16H polytype of CdI2 (space group P63mc), sheet, 1 layer / HSE12s / ionisation energy 7.08 eV
Ag5 La4 Sr1 (space group P4/mmm, no. 123), (110) face, 10.7 Å thick film / DFT-r2SCAN (remark: doubtful: the cells may differ in a second way, such as a distortion that only some of them made, so their differences needn't come from the stated change) / surface formation energy 0.77 J/m^2